Simulation summary

Formula & Space group & Method & Remark & max. atomic moment [μ_B] & μ_0M_s [T] & Magnitude of the spin polarisation P at the Fermi energy [%] & Energy by which FM order is favored over the best competing order [meV per magnetic atom] \\
\hline
Mn4Al11 & P-1 & PBEsol & the magnetic order is undecided & 0.75 & 0.00 & 0.00 & -1 \\
Mn3Al2Ge & Cmmm & r²SCAN & - & 3.24 & 0.00 & 0.00 & -74 \\